Calculated properties

| Formula | Space group | Theory | Result |
|---|---|---|---|
| Ir2La2Ca3 | No. 12 | r2SCAN meta-GGA | elastic constant (C11) 50.3 GPa; elastic constant (C12) 28.2 GPa; elastic constant (C13) 17.1 GPa; elastic constant (C22) 82.4 GPa; elastic constant (C23) 28.5 GPa; elastic constant (C33) 61.3 GPa |
| PaPoO | No. 129 | r²SCAN+rVV10 | net magnetic moment 0.33 μB per atom |
| CrIn2YS6 | No. 146 | r2SCAN meta-GGA | formation energy -1.18 eV per atom |
| Ba4AsI2Cl | No. 10 | r²SCAN+rVV10 | mean Bader basin volume (Ba) 31.1 Å³; mean Bader basin volume (As) 46.0 Å³; mean Bader basin volume (I) 50.9 Å³; mean Bader basin volume (Cl) 33.5 Å³ |
| Ag5Te6 | No. 12 | r²SCAN+rVV10 | resistivity times mean free path along worst axis 18.4 ×10⁻¹⁶ Ω m² |
| CuY5Se4 | No. 12 | r2SCAN meta-GGA | electrons per atom (filled shells, Y 4d) 2.1; electrons per atom (filled shells, Cu 3d) 9.6; band centre from the Fermi level (filled shells, Cu 3d) -3.35 eV; electrons per atom (filled shells, Se 4p) 4.6; band centre from the Fermi level (filled shells, Se 4p) -4.85 eV |
| Nb4C2AsS | P-6m2 | r2SCAN meta-GGA | electrons per atom (filled shells, Nb 4d) 4.1; band centre from the Fermi level (filled shells, Nb 4d) -3.96 eV; electrons per atom (filled shells, C 2p) 3.2; band centre from the Fermi level (filled shells, C 2p) -4.85 eV; electrons per atom (filled shells, As 4s) 1.5; band centre from the Fermi level (filled shells, As 4s) -11.93 eV |
| SnCaSe2 | No. 129 | r²SCAN+rVV10 | gap slope with pressure -54.3 meV/GPa; calculated gap slope with log volume 2.95 eV; calculated least direct gap slope with log volume 2.86 eV; hydrostatic bulk modulus 54.3 GPa |
| CeBaTl2Se4 | No. 10 | r²SCAN+rVV10 | nearest neighbours (Ce–Se) 2.82 Å; nearest neighbours (Ba–Se) 3.19 Å; nearest neighbours (Tl–Se) 3.20 Å |
| SnHgRb2Se4 | No. 121 | r²SCAN + spin-orbit coupling | r2SCAN gap with the coupling 1.84 eV |
| Ca2Ir2In3Al | Cm | r2SCAN meta-GGA | interband ε2 (0.5 eV) 52; interband ε2 (0.75 eV) 34; interband ε2 (1 eV) 27; interband ε2 (1.25 eV) 22; interband ε2 (1.5 eV) 16; interband ε2 (2 eV) 14 |
| SnZnAg2 | No. 123 | r2SCAN meta-GGA | interband ε2 (0.5 eV) 93; interband ε2 (0.75 eV) 43; interband ε2 (1 eV) 42; interband ε2 (1.25 eV) 30; interband ε2 (1.5 eV) 25; interband ε2 (2 eV) 16 |
| Ga4Cu3RuLa2 | No. 115 | r2SCAN meta-GGA | width of hyperbolic range 0.00 eV; mean interband ε2 from 800 to 2500 nm 45 |
| Ba3SrRe2O9 | P63/m | r2SCAN meta-GGA | electron density of states mass 6.7 m_e; effective density of conduction states at 300 K 4.4e+20 per cm³; distance to the next conduction band of its spin 0.00 eV; hole mass 2.9 m_e; hole density of states mass 3.7 m_e; effective density of valence states at 300 K 1.8e+20 per cm³ |
| Ni2CoMo | No. 119 | r2SCAN meta-GGA | plasma frequency 3.90 eV; rms Fermi velocity 3.24 ×10⁵ m/s; resistivity times mean free path 11.5 ×10⁻¹⁶ Ω m²; lowest plasma frequency 2.75 eV; highest plasma frequency 4.36 eV; resistivity times mean free path along best axis 9.55 ×10⁻¹⁶ Ω m² |
| barium zincate (BaZnO2) | No. 166 | r2SCAN meta-GGA | bulk over shear modulus 4.37; longitudinal sound speed 4.01 km/s; transverse sound speed 1.68 km/s; mean sound speed 1.90 km/s; Debye temperature 201 K; minimum lattice thermal conductivity 0.52 W/(m K) |
| In2Au4Ca3 | No. 12 | r2SCAN meta-GGA | elastic constant (C44) 21.4 GPa; elastic constant (C55) 28.4 GPa; elastic constant (C66) 23.1 GPa; elastic constant (C15) -11.0 GPa; elastic constant (C25) -19.1 GPa; elastic constant (C35) -12.6 GPa |
| samarium orthoaluminate (SmAlO3) | No. 62 | r2SCAN meta-GGA | elastic constant (C11) 314 GPa; elastic constant (C12) 109 GPa; elastic constant (C13) 115 GPa; elastic constant (C22) 338 GPa; elastic constant (C23) 154 GPa; elastic constant (C33) 408 GPa |
| La2Ni4RhGe3 | P-4m2 | r2SCAN meta-GGA | bulk modulus 127 GPa |
| Ba2YScTe5 | Cmc21 | r²SCAN+rVV10 | gap slope with pressure -91.1 meV/GPa; calculated gap slope with log volume 3.23 eV; calculated least direct gap slope with log volume 2.77 eV; hydrostatic bulk modulus 35.4 GPa |
| Au6Ca | No. 15 | r2SCAN meta-GGA | volume 19.5 Å³ per atom |
| C9H7NO4Zn | C2/c | r²SCAN+rVV10 | electrons per atom (filled shells, C 2p) 2.6; band centre from the valence band top (filled shells, C 2p) -4.83 eV; electrons per atom (filled shells, O 2p) 4.8; band centre from the valence band top (filled shells, O 2p) -3.06 eV |
| Rh4MnTi5 | No. 123 | r2SCAN meta-GGA | states at the Fermi level 0.48 per eV per atom |
| AlZn2Ag5Ca2 | No. 127 | r2SCAN meta-GGA | electrons per atom (filled shells, Ag 4d) 9.8; band centre from the Fermi level (filled shells, Ag 4d) -5.22 eV; electrons per atom (filled shells, Zn 3d) 10; band centre from the Fermi level (filled shells, Zn 3d) -7.77 eV; electrons per atom (filled shells, Al 3p) 2.8; band centre from the Fermi level (filled shells, Al 3p) -2.87 eV |
| PdCu2Cl4 | No. 87 | r2SCAN meta-GGA | nearest neighbours (Cu–Cl) 2.31 Å; nearest neighbours (Pd–Cl) 2.35 Å |
| Zn2PtTi3 | No. 99 | r2SCAN meta-GGA | electrons per atom (filled shells, Ti 3d) 3.0; band centre from the Fermi level (filled shells, Ti 3d) -1.59 eV; electrons per atom (filled shells, Pt 5d) 9.0; band centre from the Fermi level (filled shells, Pt 5d) -4.06 eV; electrons per atom (filled shells, Zn 3d) 9.9; band centre from the Fermi level (filled shells, Zn 3d) -7.44 eV |
| Ir5Co4Ta4 | No. 87 | r2SCAN meta-GGA | magnetisation 0.39 T; spin polarisation at Fermi level -41 % |
| Au2La4N | No. 64 | r2SCAN meta-GGA | interband ε2 (3 eV) 5.4; interband ε2 (5 eV) 6.9 |
| Hf2TiNi3PdAs4 | Pm | r2SCAN meta-GGA | formation energy -0.78 eV per atom |
| VTiAs | No. 62 | r2SCAN meta-GGA | interband ε2 (0.5 eV) 76; interband ε2 (0.75 eV) 51; interband ε2 (1 eV) 36; interband ε2 (1.25 eV) 31; interband ε2 (1.5 eV) 28; interband ε2 (2 eV) 22 |
| CuPd2CaAs | No. 129 | r2SCAN meta-GGA | nearest neighbours (Cu–As) 2.29 Å; nearest neighbours (Pd–As) 2.49 Å; nearest neighbours (Ca–Cu) 3.11 Å |
| MoK2I4O14 | No. 15 | r2SCAN meta-GGA | quadrupole coupling size (Mo) 3.33 MHz; highest NQR line (Mo) 0.939 MHz |